Simulation summary

Formula & Space group & Theory & Theoretical smallest direct gap [eV] \\
\hline
C6 N6 O3 & P2$_{1}$/c, #14 & HSE06+D3(BJ) & 5.214 \\